monoclinic MgGe4Se5 in C2/m | DFT (PBEsol) | lowest zone-centre optic mode frequency (negative when imaginary) -29.30 cm⁻¹